| Crystal | Symmetry | Functional | Result |
|---|---|---|---|
| Hg₆SiPo₄S₄ | F-43m | r2SCAN+rVV10 | atomic volume 30.6 Å3/atom |
| GeS₂ (germanium disulphide) | F222 | r²SCAN | magnetic moment per atom 0.00 Bohr magnetons per atom |
| GaNbO2 | P21 | r²SCAN | crystallographic density D_x 5.60 g/cm³; decomposition energy ΔE_d (compound minus competing phases) 85 meV/atom; cohesive energy (E_coh) 5.75 eV per atom; total density of states (TDOS) at E_F 0.14 per eV per atom |
| ZnOsRe₂Zr₂ (001) | Cmcm | r²SCAN | E_vac − E_F 3.61 eV |